Calculated properties

Sr<sub>2</sub>SnPbBr<sub>8</sub> (strontium tin lead bromide) (space group C2/m) by MS1 (remark: doubtful: it includes the strain energy of another functional's geometry) => ΔH<sub>mix</sub> relative to SrSnBr<sub>4</sub> (P2/m) and SrPbBr<sub>4</sub> (P2/m) 0.079 meV/atom